[TM] Pb2In4AgLiSr2 [No. 38]: mean density of states in a window of roughly ±0.2 eV centred on EF = 0.221 states/eV per atom
[SCAN+rVV10] GeSbTe3 [P21/m], +2.25% shear strain between [010] and [100] (remark: doubtful): mean density of states in a window of roughly ±0.2 eV centred on EF = 0.541 states/eV per atom
[TM] Ti2TaCu6 [P6/mmm], at 3 GPa: mean density of states in a window of roughly ±0.2 eV centred on EF = 0.478 states/eV per atom
[LDA] AuAgS2 [No. 12], under biaxial strain of +0.75% in the (010) plane: mean density of states in a window of roughly ±0.2 eV centred on EF = 0.123 states/eV per atom
[LDA] Sn4AuAgLa2 [No. 38], lattice fixed to that of La2AgAuGa4: mean density of states in a window of roughly ±0.2 eV centred on EF = 0.454 states/eV per atom
[r2SCAN] V6Ti2Zr [No. 12], lattice fixed to that of ZrTi2Nb6: mean density of states in a window of roughly ±0.2 eV centred on EF = 1.482 states/eV per atom, shear modulus (VRH average) = 11.61 GPa, E_Hill = 32.59 GPa, Poisson's ratio (Hill) = 0.403, longitudinal sound velocity vl (polycrystalline) = 3.794 km/s, transverse acoustic velocity vT in polycrystalline form = 1.530 km/s
[v2-sregTM] Pt2NiAl3 [P-4m2], at 16 GPa: mean density of states in a window of roughly ±0.2 eV centred on EF = 0.460 states/eV per atom
[MS0] Ga4NAs3 [Cm], +2.25% shear strain between [010] and [100]: mean density of states in a window of roughly ±0.2 eV centred on EF = 0.034 states/eV per atom
[PBEsol] NiPd2Mn2Co3 [No. 115]: mean density of states in a window of roughly ±0.2 eV centred on EF = 1.464 states/eV per atom, largest local magnetic moment (spin contribution) = 3.132 μ_B, MAE (positive for easy axis) = 0.055 meV/atom, MAE per unit volume (positive for easy-axis anisotropy) = 0.734 MJ/m³, orbital magnetic moment of the most magnetic element = 0.016 μ_B
[vdW-DF2] Ga3Ca4Ge [No. 25]: mean density of states in a window of roughly ±0.2 eV centred on EF = 0.636 states/eV per atom
[LDA] AgPt5 [No. 123]: mean density of states in a window of roughly ±0.2 eV centred on EF = 1.391 states/eV per atom
[LDA] Sc2BiS [R-3m]: mean density of states in a window of roughly ±0.2 eV centred on EF = 0.628 states/eV per atom, average band velocity magnitude at EF = 3.825 10⁵ m/s, shear modulus (VRH average) = 45.15 GPa, E_Hill = 116.4 GPa, C11 = 138.0 GPa, C12 = 52.61 GPa
[r2SCAN] PdMnFe2 [No. 225]: mean density of states in a window of roughly ±0.2 eV centred on EF = 0.876 states/eV per atom, average band velocity magnitude at EF = 3.186 10⁵ m/s, near-EF spin polarization = -67.04 %, largest local magnetic moment (spin contribution) = 3.569 μ_B
[LDA] CoRu6 [No. 166], at a pressure of 1.5 GPa: mean density of states in a window of roughly ±0.2 eV centred on EF = 1.492 states/eV per atom, largest local magnetic moment (spin contribution) = 0.000 μ_B
[r2SCAN] Ni7Co3 [No. 38]: mean density of states in a window of roughly ±0.2 eV centred on EF = 0.930 states/eV per atom, near-EF spin polarization = -69.67 %, largest local magnetic moment (spin contribution) = 1.942 μ_B
[HSE06] MAX-phase GaNb2C, uniaxial [11-20] strain of +2.4%, laterally clamped: mean density of states in a window of roughly ±0.2 eV centred on EF = 0.354 states/eV per atom, ΔE vs. the undeformed cell = 8.139 meV/atom, σ_uniaxial (tensile > 0) = 7.229 GPa
[LDA] PtTa2S4Se2 [C2/m]: mean density of states in a window of roughly ±0.2 eV centred on EF = 0.150 states/eV per atom
[HSE06] Zr2Sc2Se3S3 [No. 6] (remark: doubtful): mean density of states in a window of roughly ±0.2 eV centred on EF = 0.225 states/eV per atom
[LDA] UNTe [No. 129] (remark: doubtful: it relaxed to a cell whose proportions differ from the given one's by over 8%): mean density of states in a window of roughly ±0.2 eV centred on EF = 1.575 states/eV per atom, near-EF spin polarization = 84.66 %, largest local magnetic moment (spin contribution) = 0.828 μ_B
[revTPSS] GaWCl6 [No. 216]: mean density of states in a window of roughly ±0.2 eV centred on EF = 0.990 states/eV per atom
[optB88-vdW] CuTiZr [No. 65]: mean density of states in a window of roughly ±0.2 eV centred on EF = 0.678 states/eV per atom
[r2SCAN+SOC] B1 ZrN: mean density of states in a window of roughly ±0.2 eV centred on EF = 0.322 states/eV per atom, average band velocity magnitude at EF = 10.43 10⁵ m/s
[TASK] Nb2SiSTe [No. 156]: mean density of states in a window of roughly ±0.2 eV centred on EF = 0.307 states/eV per atom
[HSE06] MoRu6Co3 [P3m1], +3% biaxial strain in the (10-10) plane (remark: doubtful: the cells may be in different spin or electronic states, so their differences needn't come from the stated change): mean density of states in a window of roughly ±0.2 eV centred on EF = 0.580 states/eV per atom, near-EF spin polarization = -4.41 %, largest local magnetic moment (spin contribution) = 2.212 μ_B